[RPBE] tetragonal ordered AlP0.5As0.5 (P-4m2), neutral missing aluminum atom, 32-atom host supercell (remark: doubtful: the moment doesn't fit the electron count, so bands are partly filled on this k-mesh): M_tot per cell = 1.874 μ_B, maximum spin magnetic moment on a single atom = 0.142 μ_B
[PBE] trigonal ordered Mg0.5Zn0.5O (P3m1), copper dopant on a zinc site (site 1 of 2), site fraction 1/8: M_tot per cell = 1 μ_B, maximum spin magnetic moment on a single atom = 0.564 μ_B
[PBE+D4] trigonal ordered AlTe0.25Se0.25S0.5 (P3m1), phosphorus dopant on a sulfur site (site 1 of 2), site fraction 1/8 (remark: doubtful): M_tot per cell = 0.312 μ_B, maximum spin magnetic moment on a single atom = 0.140 μ_B
[r2SCAN] tetragonal ordered W0.75Mo0.25O3 (P4), nitrogen dopant on an oxygen site (site 6 of 6), 8.33% N doping: M_tot per cell = 1 μ_B, maximum spin magnetic moment on a single atom = 0.271 μ_B
[mBJ] monoclinic ordered Ge1.5Si1.5N4 (C2), neutral missing silicon atom (site 1 of 2), 28-atom host supercell: M_tot per cell = 4 μ_B, maximum spin magnetic moment on a single atom = 0.590 μ_B
[HSE06] cubic aluminum antimonide (F-43m), neutral aluminum on the antimony site, 32-atom host supercell: M_tot per cell = 2 μ_B, maximum spin magnetic moment on a single atom = 0.121 μ_B
[PBE] Mg2SnZn3S3Se3 (P31m), As substituting for Se, 1 in 9 (remark: doubtful): M_tot per cell = 0.500 μ_B, maximum spin magnetic moment on a single atom = 0.074 μ_B
[LDA] trigonal ordered In0.25Ga0.75Te0.5Se0.5 (P3m1), mercury dopant on a gallium site (site 2 of 3), site fraction 1/12 (remark: doubtful: a missing or small moment may come from starting with too little spin, or none): M_tot per cell = 0.000 μ_B, maximum spin magnetic moment on a single atom = 0.000 μ_B
[PBE] orthorhombic MgSiN2 (Pna21), B substituting for Si, 25% B: M_tot per cell = 1 μ_B, maximum spin magnetic moment on a single atom = 0.155 μ_B
[PBE] trigonal SrGaSnH (strontium gallium tin hydride) (P3m1), bismuth dopant on a tin site, site fraction 1/9 (remark: doubtful): M_tot per cell = 0.366 μ_B, maximum spin magnetic moment on a single atom = 0.005 μ_B
[vdW-DF-C09] trigonal ordered Hg0.5Zn0.5Se (P3m1), antimony dopant on a selenium site (next to 3 Hg and 1 Zn), site fraction 1/16 (remark: doubtful: the moment doesn't fit the electron count, so bands are partly filled on this k-mesh): M_tot per cell = 0.667 μ_B, maximum spin magnetic moment on a single atom = 0.220 μ_B
[PBE] HfSnO4 (Cmmm), neutral Sn vacancy, under +3% of biaxial strain in the (001) plane ({001} on the underlying tetragonal axes), 24-atom cell: M_tot per cell = 3.998 μ_B, maximum spin magnetic moment on a single atom = 0.752 μ_B
[LDA] LiBO2 (I-42d), Zn substituting for B, 12.5% Zn: M_tot per cell = 0.994 μ_B, maximum spin magnetic moment on a single atom = 0.119 μ_B
[PBE+D3] KNa4Cl5 (C2/m), Cd substituting for Na (site 1 of 2), 1 in 12: M_tot per cell = 1 μ_B, maximum spin magnetic moment on a single atom = 0.367 μ_B
[PBE] monoclinic ordered Mg0.5Cd0.25Zn0.25O (Cm), neutral missing zinc atom (site 1 of 2), 32-atom host supercell: M_tot per cell = 1.943 μ_B, maximum spin magnetic moment on a single atom = 0.294 μ_B
[r2SCAN] monoclinic hafnia (P21/c), neutral missing hafnium atom, 24-atom host supercell: M_tot per cell = 2.058 μ_B, maximum spin magnetic moment on a single atom = 0.646 μ_B
[PBE] magnesium aluminum oxide spinel (Fd-3m), neutral missing magnesium atom, 28-atom host supercell: M_tot per cell = 2 μ_B, maximum spin magnetic moment on a single atom = 0.369 μ_B
[BLYP+D3(BJ)] trigonal ordered In0.25Ga0.75S (P3m1), chlorine dopant on a sulfur site (site 1 of 4), 2.78% Cl doping (remark: doubtful): M_tot per cell = 0.008 μ_B, maximum spin magnetic moment on a single atom = 0.001 μ_B
[PBEsol+U] NaSr2LaTi4O12 (P-42m), neutral Na-on-Ti antisite, 40-atom cell: M_tot per cell = 2.975 μ_B, maximum spin magnetic moment on a single atom = 0.298 μ_B
[r2SCAN] wolframite-type ScTaO4 (P2/c), neutral Ta-on-Sc antisite, 24-atom cell: M_tot per cell = 2 μ_B
[LDA] rhombohedral ordered ZnGa0.5Al1.5O4 (R-3m), nitrogen dopant on an oxygen site (next to 2 Al, 1 Ga and 1 Zn), site fraction 1/16: M_tot per cell = 1 μ_B, maximum spin magnetic moment on a single atom = 0.607 μ_B
[WC] SbFeO3 (R3c), Sn substituting for Sb, 1 in 6 (remark: doubtful): M_tot per cell = 0.121 μ_B, maximum spin magnetic moment on a single atom = 3.547 μ_B
[LDA] rhombohedral manganese(II) selenide (R-3m), aluminum dopant on a manganese site, site fraction 1/14: M_tot per cell = 4 μ_B, maximum spin magnetic moment on a single atom = 4.210 μ_B
[r2SCAN] monoclinic Cs2MnTe2 (cesium manganese telluride) (C2/c), copper dopant on a manganese site, site fraction 1/6: M_tot per cell = 4 μ_B, maximum spin magnetic moment on a single atom = 4.347 μ_B